DFT results

crystal & symmetry & functional & unit-cell parameter a [Å] & c-axis length [Å] \\
\hline
BaHfFe2Si2 & P4mm, #99 & DFT (PBE) & 3.953 & 7.848 \\